Calculated properties

[DFT (r2SCAN)] Ca4Al2Si2O11 (C2, monoclinic): highest phonon frequency = 1142 cm-1, highest longitudinal phonon frequency at gamma = 1142 cm-1, mean phonon frequency = 424 cm-1, Debye temperature of the mean phonon frequency = 813 K, widest phonon gap = 74 cm-1, zero point energy = 78.8 meV/atom
[DFT (r2SCAN)] Nb-Pd compound NbPd2 (Immm, orthorhombic): highest phonon frequency = 241 cm-1, mean phonon frequency = 152 cm-1, Debye temperature of the mean phonon frequency = 291 K, widest phonon gap = 0 cm-1, zero point energy = 28.2 meV/atom, isochoric specific heat at 298 K = 0.233 J/(g K)
[DFT (r2SCAN)] calcium silver fluoride (CaAgF4) (I4/mcm, tetragonal): highest phonon frequency = 488 cm-1, highest longitudinal phonon frequency at gamma = 480 cm-1, mean phonon frequency = 241 cm-1, Debye temperature of the mean phonon frequency = 462 K, widest phonon gap = 0 cm-1, zero point energy = 44.8 meV/atom
[r2SCAN+rVV10] CuGaTeSe (Cc): highest phonon frequency = 251 cm-1, highest longitudinal phonon frequency at gamma = 251 cm-1, mean phonon frequency = 145 cm-1, Debye temperature of the mean phonon frequency = 278 K, widest phonon gap = 9 cm-1, zero point energy = 27.0 meV/atom